Calculated properties

Formula  Case  Method  Remark  Result
hydroxylated monoclinic ZrO2 (-111) surface with a bridging OH density of 4.5 nm⁻²  reaction Ru(dmbd)(CO)3 → Ru(dmbd)(CO)2* + CO (Ru(dmbd)(CO)3 = tricarbonyl(2,3-dimethylbutadiene)ruthenium), in-plane cell area 1.33 nm², pressure of the gas 10 Pa  transition-state theory on r2SCAN+rVV10  this method missed its lab check on sticking probabilities  base-10 logarithm of the per-site net rate in s⁻¹ at 150 °C, assuming no competing reactions -8.2; base-10 logarithm of the per-site net rate in s⁻¹ at 250 °C, assuming no competing reactions -7.0; base-10 logarithm of the per-site net rate in s⁻¹ at 350 °C, assuming no competing reactions -6.2; base-10 logarithm of the per-site net rate in s⁻¹ at 450 °C, assuming no competing reactions -5.6
pristine W(110)  reaction Hf(NMe2)4 → C8H23HfN4* + H* (by C-H scission; Hf(NMe2)4 = tetrakis(dimethylamido)hafnium) at a full inhibitor layer of p-toluidine (bound by toluidine → C7H8N* + ½ H2; 2.0 per nm²), less one molecule per cell,, in-plane cell area 1.48 nm², pressure of the gas 10 Pa  transition-state theory on r2SCAN+rVV10  not checked against measurements; assumes that the H is carried off; with estimated vibrations  base-10 logarithm of the per-site net rate in s⁻¹ at 150 °C, assuming no competing reactions 3.8; base-10 logarithm of the per-site net rate in s⁻¹ at 250 °C, assuming no competing reactions 2.0; base-10 logarithm of the per-site net rate in s⁻¹ at 350 °C, assuming no competing reactions 0.6
amorphous Si2N2O with 1.7 NH2, 3.4 OH and 3.4 NH per nm²  reaction NH2* + aniline → NHPh* + NH3, 1.18 nm² cell, gas at 10 Pa  transition-state theory on optB88-vdW//r2SCAN+rVV10  r2SCAN+rVV10 missed its lab check on sticking probabilities; a lower path may exist; its edge-sharing tetrahedra may be unusually reactive; one patch of a glass that a learned potential made; the slab has a lower form  base-10 logarithm of the per-site net rate in s⁻¹ at 150 °C, assuming no competing reactions -10.2; base-10 logarithm of the per-site net rate in s⁻¹ at 250 °C, assuming no competing reactions -8.6; base-10 logarithm of the per-site net rate in s⁻¹ at 350 °C, assuming no competing reactions -7.5; base-10 logarithm of the per-site net rate in s⁻¹ at 450 °C, assuming no competing reactions -6.6
amorphous Si3N4 surface with 4.3 NH2 nm⁻² and 4.3 NH nm⁻²  reaction [C2H3O2]* + Ru(cymene)(chd) → [C2H3O2]Ru(cymene)* + chd (Ru(cymene)(chd) = (1,3-cyclohexadiene)(p-cymene)ruthenium) at a full inhibitor layer of acetic acid (bound by AcOH + NH2* → C2H3O2* + NH3; 4.3 per nm²), in-plane cell area 1.16 nm², pressure of the gas 10 Pa  transition-state theory on rev-vdW-DF2//r2SCAN+rVV10  not checked against measurements; from a constrained structure, not a true saddle; its edge-sharing tetrahedra may be unusually reactive; one patch of a glass that a learned potential made; the slab has a lower form; the true top may be higher; with estimated vibrations  base-10 logarithm of the per-site net rate in s⁻¹ at 150 °C, assuming no competing reactions -32.3; base-10 logarithm of the per-site net rate in s⁻¹ at 250 °C, assuming no competing reactions -26.3; base-10 logarithm of the per-site net rate in s⁻¹ at 350 °C, assuming no competing reactions -22.2
clean TiN(100)  reaction [C5H7O2]* + Zr(NMe2)4 → NMe2* + [C5H7O2]Zr(NMe2)3* (Zr(NMe2)4 = tetrakis(dimethylamido)zirconium) at a full inhibitor layer of acetylacetone (enol) (bound by Hacac → C5H7O2* + ½ H2; 3.4 per nm²), in-plane cell area 1.78 nm², pressure of the gas 10 Pa  transition-state theory on optB88-vdW//r2SCAN+rVV10  not checked against measurements; from a constrained structure, not a true saddle; its electronic state is in doubt; the final products' energy is unknown; with estimated vibrations  base-10 logarithm of the per-site net rate in s⁻¹ at 150 °C, assuming no competing reactions -46.1; base-10 logarithm of the per-site net rate in s⁻¹ at 250 °C, assuming no competing reactions -38.8; base-10 logarithm of the per-site net rate in s⁻¹ at 350 °C, assuming no competing reactions -33.7
pristine Ru(0001)  reaction Ru(tmm)(CO)3 → Ru(tmm)(CO)2* + CO* (Ru(tmm)(CO)3 = tricarbonyl(trimethylenemethane)ruthenium) at a full inhibitor layer of butanethiol (bound by BuSH → C4H9S* + ½ H2; 5.7 per nm²), in-plane cell area 1.57 nm², pressure of the gas 10 Pa  transition-state theory on optB88-vdW//r2SCAN+rVV10  not checked against measurements; from a constrained structure, not a true saddle; the final products' energy is unknown; the inhibitors move aside, over an unknown barrier; the top may be a constrained point on the way into the layer; with estimated vibrations  base-10 logarithm of the per-site net rate in s⁻¹ at 150 °C, assuming no competing reactions -53.0; base-10 logarithm of the per-site net rate in s⁻¹ at 250 °C, assuming no competing reactions -43.1; base-10 logarithm of the per-site net rate in s⁻¹ at 350 °C, assuming no competing reactions -36.3
amorphous TiO2 with 4.1 OH per nm²  reaction O-H* + Mo(NtBu)2(NMe2)2 → O-Mo(NtBu)(NHtBu)(NMe2)2* (Mo(NtBu)2(NMe2)2 = bis(tert-butylimido)bis(dimethylamido)molybdenum), 1.46 nm² cell, gas at 10 Pa  transition-state theory on r2SCAN+rVV10  this method missed its lab check on sticking probabilities; one patch of a glass that a learned potential made; the product can fall back, so it assumes a further step that takes 1 s  base-10 logarithm of the per-site net rate in s⁻¹ at 150 °C, assuming no competing reactions 4.2; base-10 logarithm of the per-site net rate in s⁻¹ at 250 °C, assuming no competing reactions 2.2; base-10 logarithm of the per-site net rate in s⁻¹ at 350 °C, assuming no competing reactions -1.2; base-10 logarithm of the per-site net rate in s⁻¹ at 450 °C, assuming no competing reactions -3.7
a-SiO2 slab with 4.1 surface OH per nm²  reaction O-[C3H9Si]* + HfCp2Cl2 → O-Hf(C5H5)2Cl* + [C3H9Si]Cl (HfCp2Cl2 = dichlorobis(cyclopentadienyl)hafnium) at a full inhibitor layer of (dimethylamino)trimethylsilane (bound by SiMe3(NMe2) + H* → SiC3H9* + C2H7N; 2.8 per nm²), less one molecule per cell,, in-plane cell area 1.45 nm², pressure of the gas 10 Pa  transition-state theory on rev-vdW-DF2//r2SCAN+rVV10  not checked against measurements; a higher saddle may lie on the way; one patch of a glass that a learned potential made; the slab has a lower form; with estimated vibrations  base-10 logarithm of the per-site net rate in s⁻¹ at 150 °C, assuming no competing reactions -31.0; base-10 logarithm of the per-site net rate in s⁻¹ at 250 °C, assuming no competing reactions -25.5; base-10 logarithm of the per-site net rate in s⁻¹ at 350 °C, assuming no competing reactions -21.7
pristine Mo(110)  reaction PhSH → SPh* + H* (by S-H scission; PhSH = benzenethiol), in-plane cell area 1.12 nm², pressure of the gas 10 Pa  transition-state theory on rev-vdW-DF2//r2SCAN+rVV10  this method missed its lab check on sticking probabilities; an upper limit; no saddle was found  base-10 logarithm of the per-site net rate in s⁻¹ at 150 °C, assuming no competing reactions 4.4; base-10 logarithm of the per-site net rate in s⁻¹ at 250 °C, assuming no competing reactions 4.3; base-10 logarithm of the per-site net rate in s⁻¹ at 350 °C, assuming no competing reactions 4.3; base-10 logarithm of the per-site net rate in s⁻¹ at 450 °C, assuming no competing reactions 4.3
pristine Cu(111)  reaction Hf(OtBu)4 → Hf(OtBu)3* + OtBu* (Hf(OtBu)4 = tetrakis(tert-butoxo)hafnium) at a full inhibitor layer of 3-hexyne (bound by hexyne → C6H9* + ½ H2; 2.7 per nm²), less one molecule per cell,, in-plane cell area 1.48 nm², pressure of the gas 10 Pa  transition-state theory on r2SCAN+rVV10  not checked against measurements; the inhibitors move aside, over an unknown barrier; with estimated vibrations  base-10 logarithm of the per-site net rate in s⁻¹ at 150 °C, assuming no competing reactions -20.0; base-10 logarithm of the per-site net rate in s⁻¹ at 250 °C, assuming no competing reactions -17.1; base-10 logarithm of the per-site net rate in s⁻¹ at 350 °C, assuming no competing reactions -15.3
a-Al2O3 slab with 7.2 surface OH per nm²  reaction O-H* + AlMe3 → O-AlMe2* + CH4 (AlMe3 = trimethylaluminium) at a full inhibitor layer of bis(dimethylamino)dimethylsilane (bound by SiMe2(NMe2)2 + H* → SiC4H12N* + C2H7N; 1.8 per nm²), in-plane cell area 1.11 nm², pressure of the gas 10 Pa  transition-state theory on r2SCAN+rVV10  not checked against measurements; one patch of a glass that a learned potential made; the slab has a lower form; with estimated vibrations  base-10 logarithm of the per-site net rate in s⁻¹ at 150 °C, assuming no competing reactions 0.2; base-10 logarithm of the per-site net rate in s⁻¹ at 250 °C, assuming no competing reactions 2.5; base-10 logarithm of the per-site net rate in s⁻¹ at 350 °C, assuming no competing reactions 2.4
pristine Co(0001)  reaction Ru(EtCp)2 → C14H17Ru* + H* (by C-H scission; Ru(EtCp)2 = bis(ethylcyclopentadienyl)ruthenium) at a full inhibitor layer of aniline (bound by aniline → C6H6N* + ½ H2; 2.0 per nm²), in-plane cell area 1.47 nm², pressure of the gas 10 Pa  transition-state theory on optB88-vdW//r2SCAN+rVV10  not checked against measurements; assumes that the H is carried off; the inhibitors move aside, over an unknown barrier; with estimated vibrations  base-10 logarithm of the per-site net rate in s⁻¹ at 150 °C, assuming no competing reactions -0.6; base-10 logarithm of the per-site net rate in s⁻¹ at 250 °C, assuming no competing reactions -0.5; base-10 logarithm of the per-site net rate in s⁻¹ at 350 °C, assuming no competing reactions -0.6
pristine Pt(111)  reaction AcOH → OAc* + H* (by O-H scission; AcOH = acetic acid), in-plane cell area 1.07 nm², pressure of the gas 10 Pa  transition-state theory on optB88-vdW//r2SCAN+rVV10  r2SCAN+rVV10 missed its lab check on sticking probabilities; assumes that the H is carried off; its electronic state is in doubt  base-10 logarithm of the per-site net rate in s⁻¹ at 150 °C, assuming no competing reactions 2.3; base-10 logarithm of the per-site net rate in s⁻¹ at 250 °C, assuming no competing reactions 1.9; base-10 logarithm of the per-site net rate in s⁻¹ at 350 °C, assuming no competing reactions 1.6; base-10 logarithm of the per-site net rate in s⁻¹ at 450 °C, assuming no competing reactions 1.5
model native oxide of Cu: Cu2O(100), bridging OH coverage 5.6 per nm²  reaction Ru(EtCp)(NC4H4) → C11H12NRu* + H* (by C-H scission; Ru(EtCp)(NC4H4) = (ethylcyclopentadienyl)(pyrrolyl)ruthenium), in-plane cell area 1.43 nm², pressure of the gas 10 Pa  transition-state theory on rev-vdW-DF2//r2SCAN+rVV10  this method missed its lab check on sticking probabilities; a by-product's leaving isn't counted; the product can fall back, so it assumes a further step that takes 1 s; with estimated vibrations  base-10 logarithm of the per-site net rate in s⁻¹ at 150 °C, assuming no competing reactions -10.7; base-10 logarithm of the per-site net rate in s⁻¹ at 250 °C, assuming no competing reactions -11.4; base-10 logarithm of the per-site net rate in s⁻¹ at 350 °C, assuming no competing reactions -11.9; base-10 logarithm of the per-site net rate in s⁻¹ at 450 °C, assuming no competing reactions -12.3
W native oxide, modeled as a-WO3 with 4.1 OH/nm²  reaction OH* + aniline → NHPh* + H2O, in-plane cell area 1.46 nm², pressure of the gas 10 Pa  transition-state theory on optB88-vdW//r2SCAN+rVV10  r2SCAN+rVV10 missed its lab check on sticking probabilities; an upper limit; from a constrained structure, not a true saddle; one patch of a glass that a learned potential made; with estimated vibrations  base-10 logarithm of the per-site net rate in s⁻¹ at 150 °C, assuming no competing reactions -9.0; base-10 logarithm of the per-site net rate in s⁻¹ at 250 °C, assuming no competing reactions -7.3; base-10 logarithm of the per-site net rate in s⁻¹ at 350 °C, assuming no competing reactions -6.2; base-10 logarithm of the per-site net rate in s⁻¹ at 450 °C, assuming no competing reactions -5.4
amorphous HfO2 with 6.7 OH per nm²  reaction [C4H9S]* + Hf(NMe2)4 → NMe2* + [C4H9S]Hf(NMe2)3 (Hf(NMe2)4 = tetrakis(dimethylamido)hafnium) at a full inhibitor layer of butanethiol (bound by BuSH + OH* → C4H9S* + H2O; 3.3 per nm²), 1.19 nm² cell, gas at 10 Pa  transition-state theory on ωB97M-V//r2SCAN+rVV10  not checked against measurements; from a constrained structure, not a true saddle; one patch of a glass that a learned potential made; with estimated vibrations  base-10 logarithm of the per-site net rate in s⁻¹ at 150 °C, assuming no competing reactions -7.3; base-10 logarithm of the per-site net rate in s⁻¹ at 250 °C, assuming no competing reactions -7.4; base-10 logarithm of the per-site net rate in s⁻¹ at 350 °C, assuming no competing reactions -7.5